{"formula": "OH⁺ formation by elimination of neutral CrO2 from gas-phase CrO2(OH)⁺", "xc": "ωB97M-V//ωB97X-D3(BJ)", "remark": "not checked against measurements; the double hybrid and the other functionals disagree; unsure, as CCSD(T) disagrees", "dissociation energy at 0 K [eV]": 6.38}
{"formula": "gas-phase NH2 elimination from WCl(NH2)⁻ yielding WCl⁻", "xc": "ωB97M-V//ωB97X-D3(BJ)", "remark": "not checked against measurements", "dissociation energy at 0 K [eV]": 3.89}
{"formula": "gas-phase dissociation MgH(OEt)⁺ → MgH⁺ + OEt", "xc": "ωB97M-V//ωB97X-D3(BJ)", "remark": "not checked against measurements; a structure keeps a stray imaginary mode", "dissociation energy at 0 K [eV]": 2.08}
{"formula": "gas-phase dissociation Ru(CO)3(NMe3)⁺ → Ru(CO)2(NMe3)⁺ (rearranged) + CO", "xc": "ωB97M-V//ωB97X-D3(BJ)", "remark": "not checked against measurements; far from the other functionals", "dissociation energy at 0 K [eV]": 1.28}
{"formula": "gas-phase dissociation Hf(OMe)3⁺ → Hf(OMe)2⁺ + OCH3", "xc": "ωB97M-V//ωB97X-D3(BJ)", "remark": "not checked against measurements", "dissociation energy at 0 K [eV]": 5.10}
{"formula": "gas-phase dissociation MoCpH(CO)⁻ → MoH(CO)⁻ + Cp", "xc": "ωB97M-V//ωB97X-D3(BJ)", "remark": "not checked against measurements; a ground state's spin is unsure", "dissociation energy at 0 K [eV]": 4.32}
{"formula": "dissociation of rearranged CF2I2⁺ into CF2I⁺ and I in the gas phase", "xc": "ωB97M-V//ωB97X-D3(BJ)", "remark": "not checked against measurements", "dissociation energy at 0 K [eV]": 0.45}
{"formula": "gas-phase fragmentation of the RhCl(OH)⁻ anion to Rh(OH)⁻ and atomic chlorine", "xc": "ωB97M-V//ωB97X-D3(BJ)", "remark": "not checked against measurements; a ground state's spin is unsure; spin-contaminated", "dissociation energy at 0 K [eV]": 5.12}